Calculated properties

Within DFT (r2SCAN), a Zn atom (neighbours O at 1.94, 1.95, 2.01, 2.35 and 2.41 Å; nearest metal Zn at 3.00 Å; 2.47 Å from the defect) at interstitial H (charge +1; as a hydroxyl; nearest metals Zn at 2.4 Å, Zn at 2.5 Å, Zn at 2.5 Å, In at 2.6 Å and Zn at 2.6 Å) in amorphous oxide of In and Zn in the atomic ratio 1:2 (remark: such values missed their lab check; a learned potential made the glass) is found to have a C_Q (e²qQ/h) of ⁶⁷Zn of 38.9 MHz and an EFG asymmetry parameter η of 0.27.

Within hybrid DFT (HSE06), N_O in hafnium zirconium oxide HfZrO4 (Pc, #7) (2Hf+2Zr-coordinated O site (mean 2.19 Å), net spin polarization 1 μB in the +6 charge state and 0 μB in the +5 charge state) (remark: it has rearranged away from the named sites; one charge is never the lowest (negative U); an unsure charge correction; a lower structure may be missing; such values missed their lab check) is found to have a Franck–Condon shift d_FC in charge state +6, from the geometry of charge state +5 of 0.96 eV, an electron–phonon coupling strength (Huang–Rhys factor) in charge state +6, from the geometry of charge state +5 of 31, a ħΩ (charge +6, +6/+5 configuration coordinate) of 25 meV and a ħΩ (charge +5, +6/+5 configuration coordinate) of 27 meV.

Within PBEsol on HSE06 geometries, Co_i in ZB GaAs (charge +1, spin 1, about Td symmetry, nucleus: As with 4 Ga at 2.45 to 2.46 Å, 6.34 Å from the atom with the most spin, mean of 24 alike) is found to have a ⁷⁵As NQCC of 3.52 MHz and a Voronoi atomic spin population ρ of 0.003 electrons.

Au_Zn in zincblende ZnS (F-43m, #216) (total magnetic moment 1 μB for q = 0 and 0 μB for q = -1) was studied in DD-r2SCAN (remark: such values missed their lab check), where its Franck–Condon shift d_FC in charge state 0, from the geometry of charge state -1 equals 0.30 eV, its electron–phonon coupling strength (Huang–Rhys factor) in charge state 0, from the geometry of charge state -1 equals 29, its ħΩ (charge 0, 0/-1 configuration coordinate) equals 8 meV, its Franck–Condon shift d_FC in charge state -1, from the geometry of charge state 0 equals 0.34 eV, its electron–phonon coupling strength (Huang–Rhys factor) in charge state -1, from the geometry of charge state 0 equals 32 and its ħΩ (charge -1, 0/-1 configuration coordinate) equals 9 meV.

Te_O in wurtzite ZnO (total magnetic moment 1 μB for q = +1 and 0 μB for q = 0) was studied in HISS (remark: such values missed their lab check), where its free-to-bound emission linewidth at 0 K (electron capture in charge state +1) equals 0.39 eV and its emission FWHM at 0 K for hole capture in charge state 0 equals 0.37 eV.

The Ca_Zr–Ta_Zr center in monoclinic ZrO2 (charge 0, spin 1/2, about C1 symmetry, nucleus: O with 2 Zr at 2.13 to 2.22 Å and 1 Ca at 2.28 Å, with the most spin) was studied in r2SCAN on HSE06 geometries (remark: this charge is never the stable one), where its ¹⁷O C_Q equals -13.5 MHz and its Voronoi atomic spin population ρ equals 0.757 electrons.

Within r2SCAN on r2SCAN+rVV10 geometries, the reaction Hf-O + H2S → Hf-SH + H-O of one molecule with one Hf-O bond in non-crystalline HfSiO4 (single typical site: bond length 2.02 Å, Hf under attack with 6 O neighbors, departing O with 3 Hf neighbors and angles to the bond of 113° and 147°) (remark: the same calculation in r2SCAN+rVV10 missed its lab check on reaction energies; a learned potential made the glass; other bonds change too; the search is unsure in glasses with a metal; the attacked bond doesn't fully break; includes a lasting rearrangement of the glass) is found to have a Δ_rE relative to the infinitely separated molecule and glass, negative if exoergic of 1.08 eV.

Within DFT (r2SCAN), In_Nb in intermetallic NbAl3 (I4/mmm, #139) (chemical potentials bounded by the elemental phases or spontaneous vacancy formation, competing compounds not considered) (remark: not checked against measurements) is found to have a defect formation energy of dissolved In, Nb-rich chemical potentials, bulk In reference of 4.38 eV and a defect formation energy of dissolved In, Al-rich chemical potentials, bulk In reference of 2.45 eV.

Within HSE06 on r2SCAN geometries, an In atom (bonded to 5 O at 2.02 to 2.32 Å) in a-InGaZnO (In:Ga:Zn = 10:1:1) (pristine structure from quench run 7) (remark: such values missed their lab check, which had only other elements; a learned potential made the glass) is found to have a QCC C_Q for In-115 of 251 MHz.

Within r2SCAN+rVV10//rev-vdW-DF2, the reaction CH3OH* → CH3O* + H* on Rh(111) precovered with 1.9 (Cp) per nm² (1.57 nm² cell) (remark: not checked against measurements; the slab's lower magnetic state isn't used) is found to have a surface reaction energy ΔE, each adsorbate in its own cell of -0.30 eV.

the 2D heterojunction of monolayer ZrSe2 and polar α-In2Se3-structured monolayer In2S3 (1×1 on 1×1 supercell, polar layer strained to match, on reversing its polarization from pointing away from ZrSe2 to pointing toward it) was studied in r2SCAN+rVV10 (remark: not checked against measurements), where its change in electrostatic potential discontinuity (vacuum above the slab minus vacuum below it) equals 3.261 V.

Within DFT (r2SCAN), diffusion of the pair of substitutional P and a vacancy on Ni sites along the coincidence interface of NiAl(110) with Si-terminated 3C-SiC(111) (10:14 lattice match, 10.9° rotation, strains of 1.4% and -0.6% in SiC) (remark: this method missed its lab check; an idealized interface; a path might leave an antisite behind) is found to have a migration energy along [1-10] of 3.04 eV, a lowest-direction migration energy relative to bulk of 1.05 eV and a migration barrier in the easiest direction minus the bulk's, plus the segregation energy of -0.78 eV.